Calculated properties

Within r²SCAN, the (001) surface of AcFeNiGe2 (space group I-4m2) is found to have a γ_surf of 1.2 J m⁻².

The (10-1) surface plane of monoclinic LiTlBr₄ (space group P2₁/c) was studied in r2SCAN+rVV10, where its γ_surf equals 0.2 J m⁻².

Within r²SCAN, the (122) surface of TiMnCo4Ge2 (space group Amm2) is found to have a γ_surf of 2.0 J m⁻².

The (21-30) surface plane of trigonal TiSi₇C₈ (space group P3m1) was studied in r²SCAN, where its γ_surf equals 2.5 J m⁻².

The (10-13) surface plane of hexagonal Y₂BiSe (space group P6₃/mmc) was studied in r²SCAN, where its γ_surf equals 0.8 J m⁻².

Within r²SCAN, the (101) surface of Co4(CN2)N3 (space group P-4m2) is found to have a γ_surf of 1.1 J m⁻².

Within r²SCAN, the (010) surface plane of triclinic Al₂Ge₂O₇ (space group P-1) is found to have a γ_surf of 1.2 J m⁻².

Within r²SCAN, the (20-1) surface plane of monoclinic Ti₈C₃N₄ (space group C2/m) is found to have a γ_surf of 1.7 J m⁻².

Within r²SCAN, the (001) surface plane of orthorhombic Ni₃MnFe₂O₈ (space group Imma) is found to have a γ_surf of 1.6 J m⁻².

Within r²SCAN, the (210) surface plane of cubic Mn₂Al₃ (space group P4₁32) is found to have a γ_surf of 1.5 J m⁻².

Within r²SCAN, the (001) surface plane of tetragonal Pd₁₄InTe (space group P4/mmm) is found to have a γ_surf of 1.5 J m⁻².

The (001) surface plane of tetragonal Nb₄MnC₄ (space group I4/m) was studied in r²SCAN, where its γ_surf equals 1.9 J m⁻².

Within r²SCAN, the (11-26) surface plane of rhombohedral PbNiO₃ (space group R3c) is found to have a γ_surf of 1.2 J m⁻².

The (110) surface plane of monoclinic ThC (space group C2/m) was studied in r²SCAN, where its γ_surf equals 1.1 J m⁻².

The (100) surface of Ag4TeO5 (space group C2/c) was studied in r²SCAN (remark: may be polar), where its γ_surf equals 0.6 J m⁻².

Within r²SCAN, the (130) surface plane of orthorhombic NaSbO₃ (space group Cmcm) is found to have a γ_surf of 1.0 J m⁻².

Within r²SCAN, the (10-14) surface plane of O3-NaCoO₂ (space group R-3m) (spin-paired calculation) is found to have a γ_surf of 1.1 J m⁻².

The (100) surface plane of tetragonal Zr₃SiO₈ (space group I-42m) was studied in r²SCAN, where its γ_surf equals 1.5 J m⁻².

The (10-1) surface of RbTiTe2 (space group C2/m) was studied in r²SCAN, where its γ_surf equals 0.1 J m⁻².

The (031) surface plane of orthorhombic Cu₂Au₅Al (space group Pbam) was studied in r²SCAN, where its γ_surf equals 1.1 J m⁻².

The (310) surface plane of tetragonal Mg₂VRh₅B₂ (space group P4/mbm) was studied in r²SCAN, where its γ_surf equals 2.2 J m⁻².

Within r²SCAN, the (001) surface plane of tetragonal Ni₅N (space group I4/m) (spin-paired calculation) is found to have a γ_surf of 1.9 J m⁻².

Within r²SCAN, the (011) surface of VAsO5 (space group P1) (remark: perhaps lowered by a distortion) is found to have a γ_surf of 0.4 J m⁻².

The (20-1) surface plane of monoclinic GeTeSe (space group P2₁/m) was studied in r2SCAN+rVV10, where its γ_surf equals 0.3 J m⁻².